{"compound": "adsorbed SiH2CH3 on the Si-terminated (111) surface of CoSi2 at a preadsorbed Si coverage of 16.1 atoms nm⁻²", "system": "slab cell with a surface area of 1.12 nm²", "method": "rev-vdW-DF2", "net Bader charge of the adsorbate [e]": 0.21, "work function change upon adsorption, ΔΦ [eV]": -0.39, "highest adsorbate normal-mode frequency (harmonic approximation) [1/cm]": 3024}
{"compound": "CCO adsorbed on Ir(100)", "method": "rev-vdW-DF2", "net Bader charge of the adsorbate [e]": -0.36, "work function shift on adsorption at 1 adsorbate per 1.19 nm² [eV]": -0.13, "highest adsorbate normal-mode frequency (harmonic approximation) [1/cm]": 2090}
{"compound": "SiH3Cl at Si-terminated WSi2(112) (tetragonal polymorph) precovered by 9.6 CO per nm²", "system": "slab cell with a surface area of 1.24 nm²", "method": "rev-vdW-DF2", "remark": "the surface itself rearranges; the layer rearranges into a lower form than its reference; an adsorbed state may be short-lived; the layer has a lower arrangement that the search missed; the search may have missed a lower arrangement of the layer; may include a further rebuilding of the surface; the layer is metastable", "net Bader charge of the adsorbate [e]": 0.05, "work function change upon adsorption, ΔΦ [eV]": -0.20, "highest adsorbate normal-mode frequency (harmonic approximation) [1/cm]": 2222}
{"compound": "Al(CH3)2Cl adsorbed on the Al-terminated Al3Ta(110) surface pre-covered by 5.7 I nm⁻²", "system": "slab cell with a surface area of 1.4 nm²", "method": "rev-vdW-DF2", "net Bader charge of the adsorbate [e]": -0.09, "work function change upon adsorption, ΔΦ [eV]": -0.08, "highest adsorbate normal-mode frequency (harmonic approximation) [1/cm]": 3020}
{"compound": "MoH2(EtCp)2 adsorbed on Mo(110) precovered with 9.1 O per nm²", "system": "1.75 nm² cell", "method": "rev-vdW-DF2", "remark": "an adsorbate's ring lies on the surface, and has nearly left its metal", "net Bader charge of the adsorbate [e]": -1.07, "work function change upon adsorption, ΔΦ [eV]": -1.03, "highest adsorbate normal-mode frequency (harmonic approximation) [1/cm]": 3144}
{"compound": "Rh(CH2CHCHCH2)Cp adsorbed on Rh(211) precovered with 1.7 (Cp) per nm²", "system": "slab cell with a surface area of 1.78 nm²", "method": "rev-vdW-DF2", "remark": "the search may have missed a lower arrangement of the layer", "net Bader charge of the adsorbate [e]": -0.34, "work function change upon adsorption, ΔΦ [eV]": -0.18, "highest adsorbate normal-mode frequency (harmonic approximation) [1/cm]": 3152}
{"compound": "Hf(CpH) adsorbed on Hf/N-terminated HfN(100)", "method": "rev-vdW-DF2", "remark": "some starts fell apart, so it may be short-lived", "net Bader charge of the adsorbate [e]": -0.05, "work function shift on adsorption at 1 adsorbate per 1.03 nm² [eV]": 0.43, "highest adsorbate normal-mode frequency (harmonic approximation) [1/cm]": 3136}
{"compound": "EtSH adsorbed on graphite(0001)", "system": "non-dissociative adsorption, θ = 0.77 nm⁻²", "method": "r²SCAN+rVV10", "net Bader charge of the adsorbate [e]": 0.00, "adsorption-induced work function change [eV]": 0.20}
{"compound": "SiH3SiH2SiH2 adsorbed on Si-terminated C54-TiSi2(111) precovered with 3.7 N(CH3)2 per nm²", "system": "1.36 nm² cell", "method": "rev-vdW-DF2", "remark": "the layer rearranges into a higher form than its reference, and a lower one may exist; an adsorbed state may be short-lived", "net Bader charge of the adsorbate [e]": -0.38, "work function change upon adsorption, ΔΦ [eV]": 0.60, "highest adsorbate normal-mode frequency (harmonic approximation) [1/cm]": 2142}
{"compound": "atomically adsorbed hydrogen on C-covered Mo3Si(110) (Si-terminated, initial C coverage 8.9 per nm²)", "system": "slab cell with a surface area of 1.35 nm²", "method": "rev-vdW-DF2", "remark": "the surface itself rearranges; may include a further rebuilding of the surface", "net Bader charge of the adsorbate [e]": -0.63, "work function change upon adsorption, ΔΦ [eV]": 0.02, "highest adsorbate normal-mode frequency (harmonic approximation) [1/cm]": 2069}
{"compound": "CHCHCCHC on η2-CuAl(001) with mixed Al/Cu termination (cell axes ordered b < c < a)", "method": "rev-vdW-DF2", "net Bader charge of the adsorbate [e]": -2.82, "work function shift on adsorption at 1 adsorbate per 1.23 nm² [eV]": -0.14, "highest adsorbate normal-mode frequency (harmonic approximation) [1/cm]": 3035}
{"compound": "CH2CH2I* on Ru(0001) at an acac precoverage of 2.5 nm⁻²", "system": "1.59 nm² cell, acac: acetylacetonate", "method": "rev-vdW-DF2", "remark": "an adsorbed state may be short-lived", "net Bader charge of the adsorbate [e]": -0.16, "work function change upon adsorption, ΔΦ [eV]": -0.48, "highest adsorbate normal-mode frequency (harmonic approximation) [1/cm]": 3066}
{"compound": "Ni(tmeda)Cl2 adsorbed on Al/Ni-terminated NiAl(110) precovered with 5.5 C2H5 per nm²", "system": "1.64 nm² cell, tmeda: tetramethylethylenediamine", "method": "rev-vdW-DF2", "remark": "the layer has a lower arrangement that the search missed; the search may have missed a lower arrangement of the layer", "net Bader charge of the adsorbate [e]": -0.46, "work function change upon adsorption, ΔΦ [eV]": -1.25, "highest adsorbate normal-mode frequency (harmonic approximation) [1/cm]": 3072}
{"compound": "Ni(tmeda) adsorbed on Ni/Si-terminated NiSi(010) (axes b < a < c)", "system": "tmeda: tetramethylethylenediamine", "method": "rev-vdW-DF2", "net Bader charge of the adsorbate [e]": -0.11, "work function shift on adsorption at 1 adsorbate per 1.16 nm² [eV]": -1.83, "highest adsorbate normal-mode frequency (harmonic approximation) [1/cm]": 3048}